First-principles data

1. Cs2S3 [Cmc2_1, orthorhombic]: PBE formation enthalpy -0.84 eV atom⁻¹